| Formula | Space group | Theory | Volume-normalised absorption cross-section of a small spherical particle in water over 400–700 nm [μm²/μm³] | Volume-normalised absorption cross-section of a small spherical particle in water over 700–1350 nm [μm²/μm³] |
|---|---|---|---|---|
| Zr3Mo4 | I4/mmm | r2SCAN meta-GGA | 10 | 4.0 |